According to BEEF-vdW on rescaled rev-vdW-DF2 geometries, an atomic O overlayer on Ir(111) (O areal density 15.5 atoms nm⁻²) (remark: the same calculation in rev-vdW-DF2 missed its lab check on pure metals; metastable, as a structure with a displaced host atom lies lower) has a mean adsorption energy per adsorbed O atom with respect to gaseous H2O minus H2, negative = exothermic of 1.43 eV.
According to r2SCAN+rVV10 on rescaled rev-vdW-DF2 geometries, a layer of atomic O on the Ni/Si-terminated NiSi(010) surface (axes b < a < c, 5.2 O atoms/nm²) (remark: the same calculation in rev-vdW-DF2 missed its lab check on pure metals) has a mean adsorption energy per adsorbed O atom with respect to gaseous H2O minus H2, negative = exothermic of -1.35 eV.
At the r2SCAN+rVV10 on rescaled rev-vdW-DF2 geometries level, an atomic O overlayer on Pd(111) (O areal density 10.1 atoms nm⁻²) (remark: the same calculation in rev-vdW-DF2 missed its lab check on pure metals) shows a mean adsorption energy per adsorbed O atom with respect to gaseous H2O minus H2, negative = exothermic of 1.51 eV.
At the rev-vdW-DF2 level, a layer of atomic O on the Mo/Si-terminated tetragonal MoSi2(110) surface (O areal density 5.6 atoms nm⁻²) (remark: this method missed its lab check on pure metals) shows a mean adsorption energy per adsorbed O atom with respect to gaseous H2O minus H2, negative = exothermic of -0.95 eV.